Computed values

(010) TaRu3Co2Al4 surface [Amm2], 4.2 Å film
functional: HSE06
net moment: 0.36 μB/atom